## amorphous HfO2 with 6.7×10¹⁴ OH/cm², MoCl5 adsorbed on a full inhibitor layer of butanethiol (bound by BuSH + OH* → C4H9S* + H2O; 3.3 per nm²), in-plane cell area 1.19 nm², pressure of the gas 10 Pa
transition-state theory on r²SCAN+rVV10 results
remark: not checked against measurements; one patch of a glass that a learned potential made; with estimated vibrations
log10 of the equilibrium fractional coverage by the intact molecule, ignoring reactions (400 °C): -3.2

## pristine Cu(111), (cyclopentadienyl)tris(dimethylamido)hafnium adsorbed on a full inhibitor layer of hexafluoroacetylacetone (enol) (bound by Hhfac → C5HO2F6* + ½ H2; 2.7 per nm²), less one molecule per cell,, in-plane cell area 1.48 nm², pressure of the gas 10 Pa
transition-state theory on r²SCAN+rVV10 results
remark: not checked against measurements; the inhibitors move aside, over an unknown barrier; with estimated vibrations
log10 of the equilibrium fractional coverage by the intact molecule, ignoring reactions (250 °C): -4.1

## non-crystalline Si3N4 with 4.3 surface NH2 and 4.3 surface NH per square nanometer, tricarbonyl(cycloheptatriene)molybdenum adsorbed on a full inhibitor layer of acetylacetone (enol) (bound by Hacac + NH2* → C5H7O2* + NH3; 3.4 per nm²), in-plane cell area 1.16 nm², pressure of the gas 10 Pa
transition-state theory on r²SCAN+rVV10 results
remark: not checked against measurements; one patch of a glass that a learned potential made; the slab has a lower form; with estimated vibrations
log10 of the equilibrium fractional coverage by the intact molecule, ignoring reactions (250 °C): -8.6

## NH2/H-terminated Si(100)-(2×1) (one of each per dimer, all NH2 on the same side of the dimer row), aniline adsorbed, in-plane cell area 1.18 nm², pressure of the gas 10 Pa
transition-state theory on HSE06-D3(BJ)//r²SCAN+rVV10 results
remark: not checked against measurements
log10 of the equilibrium fractional coverage by the intact molecule, ignoring reactions (250 °C): -6.5

## amorphous SiO2 with 4.1×10¹⁴ OH/cm², (benzene)(1,3-cyclohexadiene)ruthenium adsorbed on a full inhibitor layer of bis(dimethylamino)dimethylsilane (bound by SiMe2(NMe2)2 + H* → SiC4H12N* + C2H7N; 2.1 per nm²), in-plane cell area 1.45 nm², pressure of the gas 10 Pa
transition-state theory on HSE06-D3(BJ)//r²SCAN+rVV10 results
remark: not checked against measurements; one patch of a glass that a learned potential made; the slab has a lower form; with estimated vibrations
log10 of the equilibrium fractional coverage by the intact molecule, ignoring reactions (250 °C): -7.2

## amorphous Ta2O5 with 4.7 OH per nm², MoOF4 adsorbed, 1.27 nm² cell, gas at 10 Pa
transition-state theory on HSE06-D3(BJ)//r²SCAN+rVV10 results
remark: not checked against measurements; includes a surface proton's move; one patch of a glass that a learned potential made; the slab has a lower form
log10 of the equilibrium fractional coverage by the intact molecule, ignoring reactions (250 °C): 0.0

## clean TiN(100), imidazole adsorbed, in-plane cell area 1.16 nm², pressure of the gas 10 Pa
transition-state theory on rev-vdW-DF2//r²SCAN+rVV10 results
remark: not checked against measurements; its electronic state is in doubt
log10 of the equilibrium fractional coverage by the intact molecule, ignoring reactions (250 °C): -3.5

## Si0.5Ge0.5(100)-2×1 surface with one chlorine atom bonded to each end of every dimer, B2H6 adsorbed, in-plane cell area 1.22 nm², pressure of the gas 10 Pa
transition-state theory on r²SCAN+rVV10 results
remark: not checked against measurements; one random arrangement of the alloy
log10 of the equilibrium fractional coverage by the intact molecule, ignoring reactions (250 °C): -8.7

## amorphous Al2O3 with 7.2×10¹⁴ OH/cm², MoCl5 adsorbed on a full inhibitor layer of trichloro(propyl)silane (bound by Si(nPr)Cl3 + H* → SiC3H7Cl2* + HCl; 2.7 per nm²), less one molecule per cell,, in-plane cell area 1.11 nm², pressure of the gas 10 Pa
transition-state theory on HSE06-D3(BJ)//r²SCAN+rVV10 results
remark: not checked against measurements; one patch of a glass that a learned potential made; the slab has a lower form; with estimated vibrations
log10 of the equilibrium fractional coverage by the intact molecule, ignoring reactions (400 °C): -2.8

## amorphous TiO2 with 4.1×10¹⁴ OH/cm², H2 adsorbed on a full inhibitor layer of butanethiol (bound by BuSH + OH* → C4H9S* + H2O; 2.7 per nm²), in-plane cell area 1.46 nm², pressure of the gas 10 Pa
transition-state theory on rev-vdW-DF2//r²SCAN+rVV10 results
remark: r2SCAN+rVV10 missed its lab check on layers' densities and losses; one patch of a glass that a learned potential made
log10 of the equilibrium fractional coverage by the intact molecule, ignoring reactions (250 °C): -7.4

## bare W(110), HfCl4 adsorbed on a full inhibitor layer of butyl(dimethylamino)dimethylsilane (bound by SiMe2(nBu)(NMe2) → SiC8H20N* + ½ H2; 2.0 per nm²), less one molecule per cell,, 1.48 nm² cell, gas at 10 Pa
transition-state theory on optB88-vdW//r²SCAN+rVV10 results
remark: not checked against measurements; it binds more strongly between the inhibitors; with estimated vibrations
log10 of the equilibrium fractional coverage by the intact molecule, ignoring reactions (250 °C): -6.6

## hydroxylated m-ZrO2(-111) with 4.5 bridging OH/nm², H2 adsorbed on a full inhibitor layer of acetylacetone (enol) (bound by Hacac + OH* → C5H7O2* + H2O; 3.0 per nm²), in-plane cell area 1.33 nm², pressure of the gas 10 Pa
transition-state theory on rev-vdW-DF2//r²SCAN+rVV10 results
remark: r2SCAN+rVV10 missed its lab check on layers' densities and losses
log10 of the equilibrium fractional coverage by the intact molecule, ignoring reactions (250 °C): -8.9

## amorphous WO3 with 4.1 OH per nm² (a model of tungsten's native oxide), trichloro(cyclopentadienyl)hafnium adsorbed, 1.46 nm² cell, gas at 10 Pa
transition-state theory on optB88-vdW//r²SCAN+rVV10 results
remark: not checked against measurements; one patch of a glass that a learned potential made
log10 of the equilibrium fractional coverage by the intact molecule, ignoring reactions (250 °C): -2.7

## pristine Ru(0001), trimethoxy(propyl)silane adsorbed, in-plane cell area 1.01 nm², pressure of the gas 10 Pa
transition-state theory on optB88-vdW//r²SCAN+rVV10 results
remark: not checked against measurements
log10 of the equilibrium fractional coverage by the intact molecule, ignoring reactions (250 °C): -1.4

## clean C54-TiSi2(001) surface, ethanol adsorbed, in-plane cell area 1.57 nm², pressure of the gas 10 Pa
transition-state theory on rev-vdW-DF2//r²SCAN+rVV10 results
remark: not checked against measurements; the slab has a lower form
log10 of the equilibrium fractional coverage by the intact molecule, ignoring reactions (250 °C): -1.7

## amorphous Si2N2O with 1.7 NH2, 3.4 OH and 3.4 NH per nm², SnCl4 adsorbed, 1.18 nm² cell, gas at 10 Pa
transition-state theory on HSE06-D3(BJ)//r²SCAN+rVV10 results
remark: not checked against measurements; one patch of a glass that a learned potential made; the slab has a lower form
log10 of the equilibrium fractional coverage by the intact molecule, ignoring reactions (250 °C): -2.3

## AlN(0001), with NH2 on three in four of the top Al atoms and NH3 on the rest, carrying the product of Ru(tmm)(CO)3 → Ru(tmm)(CO)2* + CO, H2 adsorbed, in-plane cell area 1.00 nm², pressure of the gas 10 Pa
transition-state theory on r²SCAN+rVV10 results
remark: not checked against measurements; the polar slab has an unscreened field; the precursor's own reaction is doubtful
log10 of the equilibrium fractional coverage by the intact molecule, ignoring reactions (250 °C): -7.2

## pristine Mo(110), phenol adsorbed, in-plane cell area 1.12 nm², pressure of the gas 10 Pa
transition-state theory on rev-vdW-DF2//r²SCAN+rVV10 results
remark: this method missed its lab check on desorption
log10 of the equilibrium fractional coverage by the intact molecule, ignoring reactions (250 °C): 0.0

## disordered RuO2 layer on Ru(0001), with 3.8 OH per nm² (a model of ruthenium's native oxide), tetrakis(dimethylamido)hafnium adsorbed on a full inhibitor layer of (dimethylamino)trimethylsilane (bound by SiMe3(NMe2) + H* → SiC3H9* + C2H7N; 2.5 per nm²), 1.57 nm² cell, gas at 10 Pa
transition-state theory on optB88-vdW//r²SCAN+rVV10 results
remark: not checked against measurements; its electronic state is in doubt; one patch of a glass that a learned potential made; with estimated vibrations
log10 of the equilibrium fractional coverage by the intact molecule, ignoring reactions (250 °C): -7.2